Calculations on Sn3O4F4 (C2/c) with r2SCAN+rVV10 yield a shear modulus μ of 36 GPa and a Young's modulus E of 88 GPa. With r2SCAN+rVV10, we obtain for Ta₂BiAg₃Cs₆Te₁₂ (Fddd, no. 70) a ρ of 5.62 g cm⁻³, a formation energy with respect to competing phases of 43 meV per atom, a cohesive energy Ec of 3.36 eV/atom and a DOS at EF of 0.12 per eV per atom.